DFT results

Within HSE06 at r²SCAN's lattice, the P<sub>O</sub> defect in α-aluminum oxide (defect charge -1, C2 point symmetry) is found to have a mean P–Al distance (defect P to 4 Al neighbours) of 2.122 Å.